DFT (r2SCAN) run on BeZnS2 (R3m) finished: lowest zone-center optical phonon frequency (negative if imaginary) = 115.3 cm^-1, relative permittivity εr (electronic contribution, averaged over directions) = 5.185, long-wavelength index of refraction (isotropic average) = 2.277, optical birefringence (extraordinary minus ordinary) = 0.029